Calculated properties

When Ca2PI [P3m1] is calculated with SCAN, the formation energy is -1.61 eV/atom.
When ScAl2Ga2N5 [I-4m2] is calculated with HSE06, the formation energy is -1.16 eV/atom.
When tetragonal VAg2BeSe4 [I-4, tetragonal] is calculated with HSE06 (remark: doubtful: it includes the strain energy of another functional's geometry), the formation energy is -0.58 eV/atom.
We ran PET-OMat-S (machine-learned potential) on tetragonal CdZnRu2Sc8 [I4/mmm, tetragonal] and found that its formation energy is -0.29 eV/atom.
When Zn4SSe2Te [I-42m] is calculated with PET-MAD-S 1.6 (machine-learned potential), the formation energy is -0.82 eV/atom.
We ran PBEsol on triclinic SnHgLi2S2Te2 [P1, triclinic] and found that its formation energy is -0.54 eV/atom.
When Ag2CdSnSe4 [Aem2] is calculated with PBEsol, the formation energy is -0.23 eV/atom. In the lab, Ag2CdSnSe4 (orthorhombic, Cmc21) shows a formation enthalpy of -300.8 kJ/mol (298 K, EMF).
We ran HSE06 on tetragonal PbCl2F [I4/mmm, tetragonal] and found that its formation energy is -1.25 eV/atom.
When Pb2CdZnSe4 [Pmmm] is calculated with r²SCAN, the formation energy is -0.52 eV/atom.
We ran LDA on hexagonal SrP [P6_3/mmc, hexagonal] (relaxed from the NiAs structure type) (remark: doubtful: it includes the strain energy of another functional's geometry) and found that its formation energy is -0.62 eV/atom.
When C10H5ClO3 [P-1] is calculated with rVV10, the formation energy is -0.32 eV/atom.
When LuScNb2Si2 [Ima2] is calculated with PET-OMAD-S (machine-learned potential), the formation energy is -0.67 eV/atom.
We ran rMS-RPBEl on CaCuAs [I41md] and found that its formation energy is -0.75 eV/atom.
We ran PBEsol on Hf6PdGa2 [P-62m] and found that its formation energy is -0.43 eV/atom.
When monoclinic ZrPdCoSi2 [C2, monoclinic] is calculated with PET-OMat-S (machine-learned potential), the formation energy is -0.77 eV/atom.
When rhombohedral Y3C2 [R-3m, rhombohedral] is calculated with OFR2, the formation energy is -0.47 eV/atom.
We ran r2SCAN-L on NaLi2Y3S6 [C2/m] and found that its formation energy is -2.07 eV/atom.
We ran PBEsol on monoclinic Ni3IrGe2Si2 [Pm, monoclinic] and found that its formation energy is -0.50 eV/atom.
When cubic Ni6Ti2B [Fm-3m, cubic] is calculated with PBEsol, the formation energy is -0.37 eV/atom.
When tetragonal Co4Mn2SiGe [P4/mmm, tetragonal] is calculated with optB88-vdW (remark: doubtful: it includes the strain energy of another functional's geometry), the formation energy is -0.29 eV/atom.
We ran r2SCAN+rVV10 on Ir3SiO8 [Immm] and found that its formation energy is -1.40 eV/atom.
We ran r2SCAN+rVV10 on In2HfBr5I [I4mm] and found that its formation energy is -1.38 eV/atom.
When Ru6In5Sn [Cmmm] is calculated with AM05 (remark: doubtful: it includes the strain energy of another functional's geometry), the formation energy is 0.07 eV/atom.
When trigonal Pb2SnPd9 [P-3m1, trigonal] is calculated with PET-OMat-S (machine-learned potential), the formation energy is -0.36 eV/atom.